First-principles data

- amorphous InGaZnO4 (cooled at 270 K/ps), In atom (bonded to 5 O and 1 H; to 6 O without the defect; 2.04 Å from the defect) at an O vacancy holding one H (charge +1; as H on metal; the missing O was bonded to 2 In and 2 Zn; nearest metals Zn at 1.7 Å, Zn at 2.0 Å, In at 2.1 Å, In at 3.0 Å and In at 3.5 Å): r2SCAN (remark: not checked against measurements; a learned potential made the glass; without the cell's charged background, about 0.2 eV higher per unit of positive charge; with the core hole its sign may differ) initial-state In 1s binding-energy shift (relative to its element's mean in the defect-free film) 0.09 eV, initial-state In 1s binding-energy shift (relative to the same atom without the defect) 0.46 eV
- methylated amorphous SiO2 (a model of SiOCH), with 2.8 Si-CH3 and 1.4 OH per nm², reaction MoOF4 → MoOF3* + F* (opening one of the surface's Si-O bonds), 1.45 nm² cell, gas at 10 Pa: transition-state theory on r²SCAN+rVV10 (remark: this method missed its lab check on sticking probabilities; a higher saddle may lie on the way; one patch of a glass that a learned potential made; the product can fall back, so it assumes a further step that takes 1 s; the slab may have a lower form; with estimated vibrations) log10 of the net rate per site in s⁻¹, ignoring competing reactions (150 °C) -12.1, log10 of the net rate per site in s⁻¹, ignoring competing reactions (250 °C) -12.5, log10 of the net rate per site in s⁻¹, ignoring competing reactions (350 °C) -12.7, log10 of the net rate per site in s⁻¹, ignoring competing reactions (450 °C) -12.8